Computed values

[HSE06] (001) Na2TiO3 surface (space group No. 15), d_slab = 5.0 Å: computed E_g (direct) = 4.759 eV
[r2SCAN+SOC] Hf3S5Te (space group No. 156) (remark: doubtful): average DOS within approximately ±0.4 eV of the Fermi level = 0.183 states/eV per atom
[HSE06] (010) Cs2Cd2SPo2 surface (space group No. 12), d_slab = 7.1 Å: electron affinity χ = 2.7 eV
[PBEsol+DMFT] WMo2Al (space group P42/mmc): largest paramagnetic-state d-shell local moment at long times = 0.047 μB, max. instantaneous d moment = 1.750 μB, quasiparticle mass renormalisation = 1.068
[r2SCAN] Co2CuAl2 (space group I4/mmm): average DOS within approximately ±0.4 eV of the Fermi level = 0.589 states/eV per atom, spin polarization near the Fermi level = -52.34 %, highest spin moment of any atom = 1.544 μB
[r2SCAN] (11-20) ordered Hg0.5Mg0.5Te surface (space group No. 160), d_slab = 9.2 Å: VBM depth below vacuum = 5.6 eV
[r2SCAN] TaFe2Sn (space group No. 225), Sb substituting for Sn, 1-in-8 replacement (remark: not the ground state): average DOS within approximately ±0.4 eV of the Fermi level = 0.867 states/eV per atom, spin polarization near the Fermi level = -58.47 %, net spin magnetisation per cell = 25.3 μB, highest spin moment of any atom = 2.078 μB
[r2SCAN] BaCuBiSe3 (space group P-1), Cd substituting for Cu, 1 in 6: energy of substitution = 0.4 eV
[r2SCAN] In8N3As5 (space group Pmm2), neutral In vacancy (site 2 of 5), 32-atom cell: maximum host-atom displacement Δr_max = 0.455 angstrom
[HSE06] (11-20) ordered LaIn0.25Ga0.75 surface (space group No. 166), d_slab = 8.0 Å (remark: doubtful: it includes the strain energy of another functional's geometry): surface energy γ = 1.0 J/m²
[PBEsol] CaCu2Zn9 (space group P6/mmm), neutral Zn vacancy (8-fold site), 36-atom cell, from the pure elements (remark: doubtful): energy of formation = 1.0 eV
[MACE-MPA-0 (machine-learned potential)] Hf2ZrTaSi2 (space group Fmm2) (remark: without LO-TO splitting): top zone-centre optical mode = 263 cm⁻¹
[HSE06] Zn6S3Se2Te (space group No. 21): a = 5.640 angstrom, b-axis lattice constant = 16.86 angstrom, cell parameter along the c axis = 5.643 angstrom
[r2SCAN] La3PbC (space group R-3m): a = 7.411 angstrom, cell parameter along the c axis = 9.075 angstrom
[MACE-MPA-0 (machine-learned potential)] Co4ZnAl5 (space group P4/mmm) (remark: without LO-TO splitting): top zone-centre optical mode = 361 cm⁻¹
[PET-OMat-S (machine-learned potential)] YErNi6Si4 (space group No. 191) (remark: not the ground state): shear modulus (VRH average) = 75.85 GPa, VRH Young's modulus = 195.1 GPa, C11 = 232.2 GPa, C12 = 98.00 GPa, C13 = 105.0 GPa, C33 = 298.8 GPa